Calculated properties

Calculations on a surface Hf atom (bonded to 4 O and 2 F, and to As of the adsorbate; 1.0 Å below the adsorbate-free surface's top heavy atom) beside intact adsorbed AsH3 on fluorine-terminated m-HfO2(001) with a bridging F density of 7.6 nm⁻² (coverage = 0.95/nm2) with r²SCAN on r²SCAN+rVV10 geometries (remark: one of several forms of this termination; the surface is metastable, as it has a lower form) yield an atoms-in-molecules (AIM) charge on Hf in the ground state of 2.61 e and a Bader charge of Hf with the core hole (hole charge included) of 2.74 e.